DFT results

At the optB88-vdW level, NbCrAlC [P-6m2] (+1.6% biaxial strain in the (11-20) plane) shows a volume of 13.4 Å³ per atom.
According to EAM (force field), Co2FeAl [Cmmm, no. 65] has a volume of 12.2 Å³ per atom.